Fm-3m NaBr(110) on P-4m2 InGaAs2(100) [zincblende (110)], fit 2 / r²SCAN+rVV10 with HSE06 band edges / valence band offset (film relative to the substrate): -2.82 eV / conduction band offset (film relative to the substrate): 1.96 eV
cubic NaBr (100)/rhombohedral KHoS$_{2}$ (10$\bar{1}$4) heterojunction / r²SCAN+rVV10 with HSE06 band edges (remark: 4f levels left out) / valence band offset (film relative to the substrate): -1.52 eV / conduction band offset (film relative to the substrate): 0.633 eV
hexagonal BN (0001)/tetragonal CuAlS$_{2}$ (101) heterojunction / r²SCAN+rVV10 with HSE06 band edges / valence band offset (film relative to the substrate): -0.310 eV / conduction band offset (film relative to the substrate): 2.07 eV
monoclinic BiO$_{2}$ (11$\bar{1}$)/cubic CdTe (110) heterojunction / r²SCAN+rVV10 with HSE06 band edges / valence band offset (film relative to the substrate): -1.84 eV / conduction band offset (film relative to the substrate): -0.824 eV
P63/mmc CuScO2(10-10) on P63/mmc ScAl3C3(0001) / r²SCAN+rVV10 with HSE06 band edges / valence band offset (film relative to the substrate): -3.07 eV / conduction band offset (film relative to the substrate): -0.145 eV
Fm-3m CsF(100) on P63/mmc YCuO2(11-22) / r²SCAN+rVV10 with HSE06 band edges / valence band offset (film relative to the substrate): -3.93 eV / conduction band offset (film relative to the substrate): -0.513 eV
monoclinic BiVO$_{4}$ (010)/tetragonal ZnP$_{2}$ (001) heterojunction / r²SCAN+rVV10 with HSE06 band edges / valence band offset (film relative to the substrate): -1.96 eV / conduction band offset (film relative to the substrate): -0.950 eV
P3221 SiO2(10-10) on R-3 ZnSnF6(01-12) / r²SCAN+rVV10 with HSE06 band edges / valence band offset (film relative to the substrate): 1.16 eV / conduction band offset (film relative to the substrate): 2.70 eV
cubic CdS (110)/tetragonal AlGaAs$_{2}$ (100) [zincblende (110)] heterojunction / r²SCAN+rVV10 with HSE06 band edges / valence band offset (film relative to the substrate): -1.33 eV / conduction band offset (film relative to the substrate): -0.970 eV
cubic KF (100)/cubic AlAs (110) heterojunction, coincidence cell 2 / r²SCAN+rVV10 with HSE06 band edges / valence band offset (film relative to the substrate): -3.19 eV / conduction band offset (film relative to the substrate): 3.23 eV
trigonal MgO$_{2}$H$_{2}$ (0001)/cubic Si (100) heterojunction / r²SCAN+rVV10 with HSE06 band edges / valence band offset (film relative to the substrate): -1.01 eV / conduction band offset (film relative to the substrate): 4.41 eV
hexagonal GaN (11$\bar{2}$0)/orthorhombic BiGaO$_{3}$ (001) heterojunction / r²SCAN+rVV10 with HSE06 band edges / valence band offset (film relative to the substrate): 0.397 eV / conduction band offset (film relative to the substrate): 0.656 eV
Fm-3m MgO(100) on F-43m ErNiSb(100) / r²SCAN+rVV10 with HSE06 band edges (remark: 4f levels left out) / valence band offset (film relative to the substrate): -3.79 eV / conduction band offset (film relative to the substrate): 2.51 eV
cubic K$_{2}$Te (111)/tetragonal ZrSiO$_{4}$ (100) heterojunction / r²SCAN+rVV10 with HSE06 band edges / valence band offset (film relative to the substrate): 3.43 eV / conduction band offset (film relative to the substrate): -0.280 eV
hexagonal BeO (10$\bar{1}$0)/rhombohedral LaCuO$_{2}$ (01$\bar{1}$2) heterojunction / r²SCAN+rVV10 with HSE06 band edges / valence band offset (film relative to the substrate): -2.52 eV / conduction band offset (film relative to the substrate): 3.26 eV
cubic NaCl (100)/rhombohedral Sr$_{3}$V$_{2}$O$_{8}$ (0001) heterojunction / r²SCAN+rVV10 with HSE06 band edges / valence band offset (film relative to the substrate): -0.499 eV / conduction band offset (film relative to the substrate): 0.954 eV
Pm-3m KMgF3(110) on Pnma GdGaO3(001) / r²SCAN+rVV10 with HSE06 band edges (remark: 4f levels left out) / valence band offset (film relative to the substrate): -3.40 eV / conduction band offset (film relative to the substrate): 0.578 eV
cubic BaF$_{2}$ (110)/cubic SiGe (110) heterojunction, coincidence cell 2 / r²SCAN+rVV10 with HSE06 band edges / valence band offset (film relative to the substrate): -4.83 eV / conduction band offset (film relative to the substrate): 3.00 eV
cubic BaS (100)/rhombohedral Ba$_{2}$NF (10$\bar{1}$4) heterojunction / r²SCAN+rVV10 with HSE06 band edges / valence band offset (film relative to the substrate): -1.64 eV / conduction band offset (film relative to the substrate): -0.413 eV
hexagonal CaP (10$\bar{1}$0)/orthorhombic Sb$_{2}$Se$_{3}$ (100) heterojunction / r²SCAN+rVV10 with HSE06 band edges / valence band offset (film relative to the substrate): 0.293 eV / conduction band offset (film relative to the substrate): -0.0212 eV
cubic AgCl (110)/orthorhombic GdScO$_{3}$ (100) heterojunction / r²SCAN+rVV10 with HSE06 band edges (remark: 4f levels left out) / valence band offset (film relative to the substrate): 0.618 eV / conduction band offset (film relative to the substrate): -3.31 eV
Fd-3m MgAl2O4(111) on Pnma LaFeO3(110), fit 3 / r²SCAN+rVV10 with HSE06 band edges / valence band offset (film relative to the substrate): -0.993 eV / conduction band offset (film relative to the substrate): 2.62 eV
tetragonal SnO (001)/hexagonal BeO (10$\bar{1}$0) heterojunction / r²SCAN+rVV10 with HSE06 band edges / valence band offset (film relative to the substrate): 3.89 eV / conduction band offset (film relative to the substrate): -5.46 eV
tetragonal MgF$_{2}$ (100)/orthorhombic Ge$_{2}$ON$_{2}$ (110) heterojunction / r²SCAN+rVV10 with HSE06 band edges / valence band offset (film relative to the substrate): -4.03 eV / conduction band offset (film relative to the substrate): 1.14 eV